According to r²SCAN, ordered Hf0.5Zr0.5OsIrAl (112) [P-4m2, no. 115] has a surface energy of 2.57 J/m2.
At the r2SCAN+U level, the (100) face of trippkeite (CuAs2O4) shows a surface energy of 0.21 J/m2.
At the r²SCAN level, WTa7Si16 (311) [P222, no. 16] shows a surface energy of 1.89 J/m2.
According to r²SCAN, the (11-23) surface of Cs3Cu3Sb2O8 [R-3m] (remark: perhaps lowered by a distortion) has a surface energy of 0.49 J/m2.
According to r²SCAN, InTlCl2 (110) [P2_13, no. 198] has a surface energy of 0.15 J/m2.
At the r2SCAN+rVV10 level, the (12-30) surface of CsMo3Se3 [P63/m] shows a surface energy of 0.36 J/m2.
According to GGA-PBEsol, RuZrB (201) [Pmma, no. 51] has a surface energy of 2.93 J/m2.
At the r2SCAN+rVV10 level, AlCuSi2P4 (103) [I-4, no. 82] (remark: may be polar) shows a surface energy of 1.29 J/m2.
According to r²SCAN, Ru7TiO16 (010) [Immm, no. 71] has a surface energy of 1.19 J/m2.
At the r2SCAN+rVV10 level, AgLu2LiO4 (001) [P2/m, no. 10] shows a surface energy of 0.70 J/m2.
According to r2SCAN+rVV10, the (0001) surface of Hf2NI2 [P-3c1] has a surface energy of 0.16 J/m2.
At the r²SCAN level, MoNa2O4 (011) [P-1, no. 2] shows a surface energy of 0.35 J/m2.
At the r²SCAN level, the (110) surface of MnPt [P4/mmm] shows a surface energy of 2.09 J/m2.
According to r²SCAN, NaTiO4H3 (10-11) [R-3, no. 148] has a surface energy of 0.32 J/m2.
According to r²SCAN, the (100) surface of Bi12RhTa2ReO28 [P1] (remark: may be polar) has a surface energy of 0.55 J/m2.
At the r2SCAN+D4 level, the (001) surface of Cu2TaS4 [I-42m] shows a surface energy of 0.14 J/m2.